DFT results

crystal & functional & remark & energy of formation [eV/atom] & lab value \\
\hline
D88 pentatitanium trisilicide & DFT-LDA & doubtful: it includes the strain energy of another functional's geometry & -0.82 & formation enthalpy = -138.6 kcal/mol (298 K) \\